Calculated properties

At the r2SCAN+rVV10 level, wurtzite AlN with Zn on 8.33% of the cation sites and Hf on 8.33% of the cation sites ((0001) film at +2% biaxial strain, one quasi-random Al40Zn4Hf4N48 cell, uniform polarization reversal through the layered hexagonal structure) shows a volume per cation site (at the transition state) of 19.87 Å³, a c/a ratio (at the transition state) of 1.369 and a computed band gap (at the transition state) of 2.6 eV. At the PBEsol ΔSCF on r2SCAN+rVV10 geometries level, an F atom (in CHF2; bonded to C) of reacted CF2 (turned into CHF2 (with H from the slab, on Hf and O)) on a-HfO2 functionalized with OH at 6.7 groups/nm² (at a coverage of 0.84/nm²) (remark: not checked against measurements; one small patch, and a learned potential made the glass; other products may be lower) shows a core-level F 1s binding-energy shift (relative to F bonded to C in gaseous CF2) of -4.12 eV. At the LAK with a full core hole on r2SCAN geometries level, an O atom (neighbours Ga at 1.94 Å (which has 4 O), Zn at 2.06 Å (4 O), In at 2.20 Å (5 O), In at 2.40 Å (5 O); 2.63 Å from the defect) at an O vacancy (charge +2; the missing O was bonded to 3 In; nearest metals In at 2.2 Å, In at 2.5 Å, In at 3.1 Å, Ga at 3.5 Å and In at 3.5 Å) in amorphous phase of In-Ga-Zn-O with 3:1:1 cation stoichiometry (1 eV broadening applied, energy calibrant: measured ZnO peak) (remark: such values missed their lab check; a learned potential made the glass) shows an onset of the O K-edge absorption (where the cross-section reaches 0.25 Mb) of 531.36 eV, a centroid of the O K-edge absorption (over 528 to 548 eV) of 538.24 eV, a peak energy of the O K-edge absorption (1st of 3 peaks) of 534.1 eV, a peak energy of the O K-edge absorption (2nd of 3 peaks) of 538.4 eV and a peak energy of the O K-edge absorption (3rd of 3 peaks) of 541.6 eV. According to rev-vdW-DF2, an ordered monolayer of the thiol C6H6S (R-SH → RS* + ½ H2, R = phenyl) on clean Nb(110) single-crystal surface (coverage 5.21 molecules nm⁻², 2 per surface cell) (remark: this kind of calculation missed its lab check; such tilts were far too large) has a mean tilt of the tails from the surface normal of 12.5 degrees. At the DD-RSH-CAM level, interstitial B in Ga3AlP4 [P-43m, No. 215] (ordered alloy) shows a distance from the B atom to its nearest neighbour, P (charge +3) of 1.96 Å, a distance from the B atom to its nearest neighbour, P (charge +1) of 1.88 Å, a distance from the B atom to its nearest neighbour, P (charge 0) of 1.88 Å and a distance from the B atom to its nearest neighbour, P (charge -1) of 1.83 Å. According to r2SCAN on r2SCAN+rVV10 geometries, a surface O atom (bonded to H and 3 Al; donating an H bond to Br; 0.1 Å above the adsorbate-free surface's top heavy atom) beside reacted HBr (split into Br (on Al) and H (on O)) on bare (1-102) surface of α-Al2O3 (at a coverage of 0.82/nm²) (remark: other products may be lower) has a Bader charge of O (ground state) of -1.54 e and a Bader charge of O (with the core hole, counting its charge) of -0.94 e. According to DFT-r2SCAN, He diffusing interstitially in OsAl [Pm-3m, No. 221] (highest saddle point along the three-dimensional migration path, He adjacent to 1 Os and 2 Al) (remark: rough, from a coarse k-mesh) has a relaxation volume of 7.9 Å³. According to RPBE//rev-vdW-DF2, the reaction Mo((CH3)3CN)2(N(CH3)2)2(g) + 3 SiH2I2(g) → MoSi2(s) + 2 (CH3)3CNH2(g) + 2 CH3NCH2(g) + SiI2(g) + 4 HI(g) (remark: this method missed its lab check, putting depositions too far uphill) has an electronic reaction energy of 2.56 eV, a reaction free energy with each gas at 1 bar (200 °C) of -0.89 eV, a reaction free energy with each gas at 1 bar (300 °C) of -1.57 eV and a reaction free energy with each gas at 1 bar (400 °C) of -2.24 eV. According to transition-state theory on rev-vdW-DF2//r2SCAN+rVV10, the reaction GeH3Cl(g) → GeH3* + Cl* (dissociative adsorption) at the two atoms of one dimer (bare Ge and bare Ge) on otherwise H-covered Ge(001)-2×1 (2.56 nm² cell) (remark: r2SCAN+rVV10 missed its lab check on barriers) has a log10 of the rate of crossing the barrier in s⁻¹ (from the gas at 1 Torr, per free site, 300 °C) of 1.7, a log10 of the rate of crossing the barrier in s⁻¹ (from the gas at 1 Torr, per free site, 400 °C) of 1.7, a log10 of the rate of crossing the barrier in s⁻¹ (from the gas at 1 Torr, per free site, 500 °C) of 1.8, a log10 of the rate constant of crossing the barrier in s⁻¹ (from the adsorbed state, 300 °C) of 8.1, a log10 of the rate constant of crossing the barrier in s⁻¹ (from the adsorbed state, 400 °C) of 8.8 and a log10 of the rate constant of crossing the barrier in s⁻¹ (from the adsorbed state, 500 °C) of 9.2. According to rev-vdW-DF2, the reaction Ru(acac)2(CO)2* → Ru(CH3C(O)CC(CH3)O)(acac)(CO)2* + H* on Al-terminated RuAl(100) precovered with 2.5 CH3 per nm² (1.61 nm² cell, acac: acetylacetonate) (remark: this method missed its lab check on clean surfaces' barriers; the barrier may be far too high, as the path may not begin at the reactant's lowest pose) has an activation barrier from the adsorbed reactant of 1.46 eV. According to PBEsol on HSE06 geometries, the complex formed by C-site Cl and C-site B in 4H-carborundum (4H polytype, charge +1, spin 1/2, on the hexagonal site of C and the quasi-cubic site of C, about Cs symmetry, nucleus: Si with 4 C at 1.88 to 1.91 Å and 1 Si at 2.62 Å, 2.62 Å from the atom with the most spin, mean of 2 alike) (remark: the isotropic part lacks core polarization) has an isotropic ²⁹Si hyperfine coupling a of -28.6 MHz and an axial ²⁹Si hyperfine coupling b (A∥ = a + 2b) of -1.23 MHz. According to ωB97M-V/SMD//B3LYP-D4, the solution reaction H2O + Hf(OH)3(NHHf(OH)3) → Hf(OH)3(NH2) + Hf(OH)4 (solvent: water) (1 M undissociated species in pure water, implicit solvent only) (remark: checked against only a few measurements) has a Gibbs energy of reaction at 25 °C of -64.7 kJ/mol and an electronic energy of reaction of -34.8 kJ/mol. At the B2GP-PLYP-D3(BJ)//ωB97X-D3(BJ) level, the gas-phase dissociative electron attachment e⁻ + AsCl2(OiPr) → AsCl(OiPr) + Cl⁻ (remark: not checked against measurements) shows a thermochemical threshold energy at 0 K of -0.15 eV. At the r2SCAN-D4//ωB97X-D3(BJ) level, the reactant complex of the gas-phase oxidative addition Rh(EtCp)(CO) + CH3CH2I → Rh(C2H5)(EtCp)I(CO) (in the singlet electronic state) (remark: not checked against measurements) shows an enthalpy at 298 K relative to the separated reactants of -126.8 kJ/mol. At the transition-state theory on RPBE with r2SCAN+rVV10's prefactor level, an adsorbed Rh monomer at a type-B step (triangular microfacet) on Al(111) (remark: the same calculation in r2SCAN+rVV10 missed its lab check on barriers; the adatom is metastable, as it's lower once it enters or rearranges the surface; the prefactor is assumed, and may be tenfold off; only a scale, as the barrier is under 3 kT) shows a rate per path of descending the step by exchange (25 °C) of 9.1e+11 s⁻¹, a rate per path of descending the step by exchange (100 °C) of 1.2e+12 s⁻¹, a rate per path of descending the step by exchange (250 °C) of 1.5e+12 s⁻¹ and a rate per path of descending the step by exchange (400 °C) of 1.7e+12 s⁻¹. According to r2SCAN on r2SCAN+rVV10 geometries, an O atom (in O3Ru; bonded to Ru, and to Si of the surface) of reacted RuO4 (split into O2Ru (on Ge and Si), O (on Ge and Si) and O (on Si)) on dimerized (100) surface of Si0.5Ge0.5 with (2×1) periodicity and one chlorine atom adsorbed on each dimer atom (at a coverage of 0.82/nm²) (remark: one random arrangement of the alloy; other products may be lower) has a Bader charge of O (ground state) of -1.29 e, a Bader charge of O (with the core hole, counting its charge) of -0.81 e and an adsorbate's gain of Bader electrons with the core hole (which overstates the charge transfer) of 0.44. According to PBEsol ΔSCF on r2SCAN+rVV10 geometries, a Cl atom (bonded to 3 Ta of the surface) of the adsorbed product of the step TaCl5 → TaCl4* + Cl* on uncovered (110) face of tantalum (at a coverage of 0.81/nm²) (remark: not checked against measurements; the product may have lower forms) has a core-level Cl 2p3/2 binding-energy shift (relative to Cl bonded to Ta in gaseous TaCl5, a mean over 5 such atoms, after adding the adsorbate-free surface's work function) of -1.25 eV. According to LAK on r2SCAN geometries, an O atom (neighbours Ga at 1.85 Å (which has 4 O), Zn at 1.94 Å (4 O), Zn at 1.98 Å (4 O), Zn at 2.27 Å (3 O); 4.71 Å from the defect) at an O vacancy holding one H (charge 0; as H on metal; the missing O was bonded to 1 Ga and 3 Zn; nearest metals Zn at 1.9 Å, Zn at 2.1 Å, Ga at 2.1 Å, Zn at 3.0 Å and Ga at 3.3 Å) in amorphous gallium-zinc oxide (1:1 Ga:Zn) (remark: not checked against measurements; a learned potential made the glass; the structure isn't a minimum in HSE06; it may ionize in a larger cell; this form is never the stable one in HSE06) has an isotropic ¹⁷O hyperfine coupling of -111 MHz, a principal ¹⁷O hyperfine value (smallest in size) of -105 MHz, a principal ¹⁷O hyperfine value (middle in size) of -105 MHz and a principal ¹⁷O hyperfine value (largest in size) of -124 MHz. According to HSE06 ΔSCF on r2SCAN+rVV10 geometries, a C atom (bonded to O and W, and to N of the surface; C-O 1.33 Å, C-W 2.22 Å, C-surface N 1.35 Å) of intact adsorbed W(CO)6 on bare AlN(10-10) surface (at a coverage of 1.08/nm²) (remark: its lab check passed, but had no case like this; at best metastable, as a reacted form is lower; a bond of the surface opens; less sure, as electrons probably drifted into a level that the hole pulls down) has a core-level C 1s binding energy (from the vacuum level of the adsorbate-free surface, calibrated to one measured line) of 291.14 eV. According to r2SCAN+rVV10 with PBEsol's Born charges and ε∞, perovskite BaTiO3 with 1 Ba replaced by La and 1 O by N in a supercell of 8 formula units (single-domain Cm phase, lowest-energy configuration sampled, clamped at its stress-free lattice, 0 K, pseudocubic axes ordered a ≤ b ≤ c) (remark: this method missed its lab check; seems to include a switch that may be irreversible; the cell is polar, so this may be a frozen ferroelectric's response) has a permittivity between fields of ±1 MV/cm (along b) of 230, a polarization induced by 1 MV/cm (along b, in the stiffer sense) of 7.39 μC/cm², an energy density stored at 1 MV/cm (along b, in the stiffer sense) of 3.32 J/cm³, a polarization induced by 1 MV/cm (along b, in the softer sense) of 33.22 μC/cm² and an energy density stored at 1 MV/cm (along b, in the softer sense) of 8.22 J/cm³. According to optB88-vdW//rev-vdW-DF2, HCOOH* → COOH* + H* on Ir(211) precovered with 1.8 CH2CHCH2/nm² (lateral cell area: 1.09 nm²) (remark: not checked against measurements) has a reaction energy (each species adsorbed separately) of -0.89 eV. According to r2SCAN+rVV10, the band of the O-H stretch of hydrogen-bonded OH bonded to Si (4 modes per cell) at the reacting site before the step O-H* + Hf(NMe2)4 → O-Hf(NMe2)3* + HNMe2 on β-Si3N4(0001) with surface densities of 6.0 nm⁻² for OH and 6.0 nm⁻² for NH (A_cell = 1.5 nm²) has a mean length of the stretching bonds of 0.971 Å, a Cartesian force constant between the bond's two atoms (along the bond) of 44.1 eV/Å² and a hydrogen-bond length from H to N of 2.00 Å. According to DFT-r2SCAN, an O atom (bonded to 3 In and 1 Zn at 2.15 to 2.22 Å) in amorphous indium-zinc oxide (5:1 In:Zn) (pristine, quenched model 6) (remark: such values missed their lab check; a learned potential made the glass) has a quadrupole coupling C_Q of ¹⁷O of 0.97 MHz and a field-gradient asymmetry η of 0.82. At the DD-PBE0 on HSE06 geometries level, the complex formed by La-site Ge and La-site Ge in hexagonal lanthanum sesquioxide (charge -1, spin 1/2, about C1 symmetry, nucleus: La with 7 O at 2.30 to 2.93 Å, 3.82 Å from the atom with the most spin) (remark: this charge is never the stable one) shows a net spin on the atom (in its Voronoi cell) of 0.007 electrons. At the HSE06 on r2SCAN geometries level, an O atom (bonded to 3 Ga; 2.86 Å from the defect) at interstitial H (charge -1; as H on metal; nearest metals Ga at 1.6 Å, Zn at 1.8 Å, Ga at 2.8 Å, Ga at 2.9 Å and Ga at 3.0 Å) in amorphous phase of In-Ga-Zn-O with 1:4:1 cation stoichiometry (remark: such values missed their lab check; a learned potential made the glass; usually not the lowest form at this charge) shows a quadrupole coupling C_Q of ¹⁷O of 5.70 MHz. According to r2SCAN+rVV10, a T-phase (P42/nmc) Hf0.5Zr0.5O2 (101) film with 6 layers of metal ions and vacuum on both sides (indexed on a 3.6 × 3.6 × 5.2 Å cell, Hf and Zr in alternate planes, 1×2 cell, bare, doped with 1 Si for Hf per 90 Å² cell, dopants in the second cation layer at the face with the lower vacuum level before doping) (remark: not checked against measurements) has a mean effective coordination number of Si of 4.0, a mean bond length of Si of 1.675 Å, a mean Bader charge of Si of 3.21 e and a mean change in the bond vectors far from the dopants of 0.04 Å. According to BEEF-vdW on rescaled rev-vdW-DF2 geometries, Pd_Ti in TiSi2(131) (C54 phase, Si/Ti termination, site depth 2.8 Å) (unit cell with a < b < c) (remark: the same calculation in rev-vdW-DF2 missed its lab check on pure metals) has a substitution energy (Pd taken from solid Pd, Ti returned to solid Ti) of 1.55 eV and a segregation energy (from the like site 4.6 Å deep, negative if this site is favored) of 0.27 eV. At the harmonic transition-state theory on optB88-vdW//rev-vdW-DF2 level, the elementary step *N(CH3)2 → *CH3NCH2 + *H on the Ni/Si-terminated (010) facet of NiSi in the cell setting with b < a < c (remark: the same calculation in rev-vdW-DF2 missed its lab check on barriers; the barrier may be too low, as DFT didn't follow the whole path) shows a log10 of the forward rate constant in s⁻¹ (200 °C) of 6.6, a log10 of the forward rate constant in s⁻¹ (300 °C) of 7.8, a log10 of the forward rate constant in s⁻¹ (400 °C) of 8.6 and a log10 of the backward rate constant in s⁻¹ (300 °C, per site at unit coverages) of 3.2. According to RPBE + transition-state theory with a kT/h prefactor, a C adatom with one dangling bond and three Si back-bonds, positioned over a second-layer C, near the 4H-SiC/nitrided SiO2 interface on the polar faces (0.5 Å into the amorphous SiO2 from interface 1, the Si face, (0001), of 4H-SiC against nitrided SiO2, total charge 0, reaction: C-H → bare C + H in a nearby bond) (remark: one path at one site in one model; more than one step, with one saddle converged; a lower spin state wasn't relaxed; the same calculation in HSE06 missed its lab check) has a log10 of the zero-point-corrected forward rate per second (at 125 °C) of -49.3 and a log10 of the zero-point-corrected forward rate per second (at 400 °C) of -23.7. According to optB88-vdW on rev-vdW-DF2 geometries, an ordered monolayer of the phosphonic acid C11H23O3P (R-PO(OH)2 → RPO3H* + H*, R = undec-10-enyl, H* on a surface anion) on bare (001) surface of the monoclinic polymorph of WO3 (coverage 3.69 molecules nm⁻², 2 per surface cell) (remark: not checked against measurements; protons moved, so the layer isn't quite the equation's product) has a reaction energy per molecule (from the uncoated surface and the gas, negative if favourable) of -3.18 eV. According to HISS, a Si dangling bond (backed by two Si and one Ge, a centre of the Pb family) with added OH near the interface of SiO2/Si0.75Ge0.25(001) interface with the Si0.75Ge0.25 strained to Si (within Si0.75Ge0.25, 0.9 Å from interface no. 1) (remark: one site in one model; shallow levels aren't counted; a lower structure may be missing; includes a wider rearrangement of the stack) has a stable charge across the gap of Si0.75Ge0.25 of 0.00 e. According to DFT-HSE06, Se at the site of a nitrogen dangling bond with three Ga neighbours, near the interface of SiO2 grown on the polar faces of GaN (N-face GaN(000-1)/SiO2, interface no. 2, 1.0 Å on the GaN side) (remark: one site in one model; a metastable level; includes a wider rearrangement of the stack; its depth differs with its charge; this method missed its lab check) has a transition level above valence band of GaN (+2/+1) of 0.63 eV.